HSE06 hybrid DFT gives Zr$_{2}$MoGe$_{2}$ (space group P4/mbm, no. 127) an enthalpy of formation of -0.79 eV per atom.

DFT (PBEsol) gives Cs$_{2}$RbTl$_{3}$I$_{6}$ (space group C2/m, no. 12) an enthalpy of formation of -1.20 eV per atom.

rMS-RPBEl predicts that cubic Laves phase PuNi$_{2}$ has an enthalpy of formation of -0.39 eV per atom.

rVV10 gives Si2SbTe2Se (space group Pm) an enthalpy of formation of 0.09 eV per atom.

DFT-LDA gives cubic Cs2KVI6 (space group Fm-3m, No. 225) (remark: doubtful: it includes the strain energy of another functional's geometry) an enthalpy of formation of -1.36 eV per atom.

PET-OMat-S (machine-learned potential) predicts that Ti$_{3}$Nb$_{4}$N$_{7}$ (space group R$\bar{3}$m, no. 166) has an enthalpy of formation of -1.28 eV per atom.

vdW-DF3-opt1 predicts that Pb$_{2}$Cd$_{3}$SnTe$_{6}$ (space group P3m1, no. 156) (remark: doubtful: it includes the strain energy of another functional's geometry) has an enthalpy of formation of -0.31 eV per atom.

HSE06 hybrid DFT predicts that CuNi3S4 (space group P-43m) (remark: doubtful: it includes the strain energy of another functional's geometry) has an enthalpy of formation of -0.09 eV per atom.

mBEEF gives La$_{2}$Rh$_{4}$GaAl$_{3}$ (space group P$\bar{4}$m2, no. 115) an enthalpy of formation of -1.00 eV per atom.

vdW-DF gives Tl$_{4}$C$_{2}$Te$_{5}$Se (space group C2, no. 5) (remark: doubtful: it includes the strain energy of another functional's geometry) an enthalpy of formation of 0.19 eV per atom.

r2SCAN meta-GGA gives CsCdBiBr$_{6}$ (space group P$\bar{3}$1c, no. 163) an enthalpy of formation of -1.32 eV per atom.

r2SCAN meta-GGA gives In$_{2}$Sn (space group Fm$\bar{3}$m, no. 225) an enthalpy of formation of 0.05 eV per atom.

SevenNet-l3i5 (machine-learned potential) gives TiTe$_{2}$ (titanium(IV) telluride) (space group P6$_{3}$mc, no. 186) (remark: doubtful: it includes the strain energy of another functional's geometry) an enthalpy of formation of -0.73 eV per atom. Experimentally, TiTe2 (P-3m1) has a formation enthalpy of -50.9 kcal/mol, or -0.736 eV/atom.

r2SCAN meta-GGA predicts that CsMoTeO6 (space group P312) has an enthalpy of formation of -1.73 eV per atom.

WC predicts that ScInN2 (space group P3m1) (remark: doubtful: it includes the strain energy of another functional's geometry) has an enthalpy of formation of -1.13 eV per atom.

BLYP gives Cs$_{3}$CrO$_{8}$ (space group I$\bar{4}$2m, no. 121) (remark: doubtful: it includes the strain energy of another functional's geometry) an enthalpy of formation of -1.15 eV per atom.

r2SCAN meta-GGA predicts that YTe (yttrium monotelluride) (space group P6$_{3}$/mmc, no. 194) has an enthalpy of formation of -1.57 eV per atom.

DFT (PBEsol) gives LaErNi$_{4}$Ga$_{2}$ (space group P$\bar{6}$m2, no. 187) an enthalpy of formation of -0.51 eV per atom.

HSE06 hybrid DFT gives ScBiIn$_{2}$O$_{6}$ (space group P$\bar{6}$m2, no. 187) an enthalpy of formation of -1.93 eV per atom.

r2SCAN meta-GGA gives Ga$_{4}$P$_{3}$Bi (space group I$\bar{4}$2m, no. 121) an enthalpy of formation of -0.32 eV per atom.

DFT-LDA predicts that Ti$_{8}$Co$_{3}$Ag (space group P4/mmm, no. 123) (remark: doubtful) has an enthalpy of formation of -0.28 eV per atom.

DFT-LDA predicts that KBaHgSb (space group P$\bar{4}$3m, no. 215) (remark: doubtful: it includes the strain energy of another functional's geometry) has an enthalpy of formation of -0.65 eV per atom.

r2SCAN+rVV10 gives TiTa2SnSe8 (space group P2/m) an enthalpy of formation of -0.88 eV per atom.

HSE06 hybrid DFT gives SrCaTi4O8 (space group Amm2) an enthalpy of formation of -3.03 eV per atom.

optB88-vdW predicts that HfZrTiN3 (space group P21/m) (remark: doubtful: it includes the strain energy of another functional's geometry) has an enthalpy of formation of -2.02 eV per atom.

OFR2 predicts that CsTaF$_{6}$ (caesium hexafluorotantalate) (space group R$\bar{3}$m, no. 166) (remark: doubtful: it includes the strain energy of another functional's geometry) has an enthalpy of formation of -3.21 eV per atom.

DFT (PBEsol) predicts that Sr$_{2}$PdAg (space group P4/mmm, no. 123) has an enthalpy of formation of -0.36 eV per atom.

BEEF-vdW predicts that PtCo5 (space group P-62m) (remark: doubtful: it includes the strain energy of another functional's geometry) has an enthalpy of formation of -0.01 eV per atom.

BEEF-vdW predicts that MgHg$_{3}$Se$_{2}$Te$_{2}$ (space group Cmmm, no. 65) has an enthalpy of formation of -0.15 eV per atom.

DFT (PBEsol) predicts that AuCu$_{4}$Mg$_{3}$Zn (space group Fmm2, no. 42) has an enthalpy of formation of -0.12 eV per atom.

PBEsol+D3 predicts that Cs$_{3}$PSeS$_{2}$ (space group Cc, no. 9) (remark: doubtful: it includes the strain energy of another functional's geometry) has an enthalpy of formation of -1.19 eV per atom.

r2SCAN meta-GGA predicts that Cu3NbSe4 (space group I-42m) has an enthalpy of formation of -0.46 eV per atom.